Compound & Symmetry & System & Theory & Remark & Result \\
\hline
ordered Ba0.5Ca0.5Ga2O4 & Imm2 & free holes & HSE06 + SOC & - & thermopower at 900 K for a doping level of 1e+18 cm⁻³ 835 μV/K; thermopower at 900 K for a doping level of 1e+19 cm⁻³ 637 μV/K; thermopower at 900 K for a doping level of 1e+20 cm⁻³ 439 μV/K; thermopower at 900 K for a doping level of 1e+21 cm⁻³ 246 μV/K \\
RuBi4I2 & I4/m & electrons & HSE06 + SOC & - & thermopower at 900 K for a doping level of 1e+18 cm⁻³ -422 μV/K; thermopower at 900 K for a doping level of 1e+19 cm⁻³ -449 μV/K; thermopower at 900 K for a doping level of 1e+20 cm⁻³ -270 μV/K; thermopower at 900 K for a doping level of 1e+21 cm⁻³ -85 μV/K \\
sulvanite VCu3S4 & P-43m & free holes & r²SCAN + SOC & The undoped crystal's own electrons and holes change the coefficient by 10 μV/K or more up to 10¹⁸ per cm³ at 900 K, and the second set's often at heavier doping and lower temperature too. Those values hang on the gap, and on giving electrons and holes the same relaxation time. r2SCAN usually makes a gap too narrow. HSE06 gives these bands a gap of 2.01 eV & thermopower at 900 K for a doping level of 1e+18 cm⁻³ 670 μV/K; thermopower at 900 K for a doping level of 1e+19 cm⁻³ 545 μV/K; thermopower at 900 K for a doping level of 1e+20 cm⁻³ 349 μV/K; thermopower at 900 K for a doping level of 1e+21 cm⁻³ 162 μV/K \\
GeP7 & P21/c & free carriers (electrons) & HSE06 + SOC & - & thermopower at 900 K for a doping level of 1e+18 cm⁻³ -661 μV/K; thermopower at 900 K for a doping level of 1e+19 cm⁻³ -505 μV/K; thermopower at 900 K for a doping level of 1e+20 cm⁻³ -310 μV/K; thermopower at 900 K for a doping level of 1e+21 cm⁻³ -132 μV/K \\
CuGa2AsS2 & I-4m2 & electrons & HSE06 + SOC & - & thermopower at 900 K for a doping level of 1e+18 cm⁻³ -413 μV/K; thermopower at 900 K for a doping level of 1e+19 cm⁻³ -225 μV/K; thermopower at 900 K for a doping level of 1e+20 cm⁻³ -95 μV/K \\
SrTeO3·H2O & P21/c & free carriers (electrons) & r²SCAN + SOC & - & thermopower at 900 K for a doping level of 1e+18 cm⁻³ -732 μV/K; thermopower at 900 K for a doping level of 1e+19 cm⁻³ -533 μV/K; thermopower at 900 K for a doping level of 1e+20 cm⁻³ -336 μV/K; thermopower at 900 K for a doping level of 1e+21 cm⁻³ -145 μV/K \\
VTaO5 & P4/n & free holes & r²SCAN + SOC & - & thermopower at 900 K for a doping level of 1e+18 cm⁻³ 841 μV/K; thermopower at 900 K for a doping level of 1e+19 cm⁻³ 643 μV/K; thermopower at 900 K for a doping level of 1e+20 cm⁻³ 444 μV/K; thermopower at 900 K for a doping level of 1e+21 cm⁻³ 247 μV/K \\
K2ReH9 & P-62m & electrons & r²SCAN + SOC & - & thermopower at 900 K for a doping level of 1e+18 cm⁻³ -821 μV/K; thermopower at 900 K for a doping level of 1e+19 cm⁻³ -623 μV/K; thermopower at 900 K for a doping level of 1e+20 cm⁻³ -424 μV/K; thermopower at 900 K for a doping level of 1e+21 cm⁻³ -222 μV/K \\